Ba2NbTiO6 (P4/mmm) / GGA-PBEsol / near-Fermi-level density of states (DOS, window half-width ≈ 0.4 eV) 0.202 states/eV per atom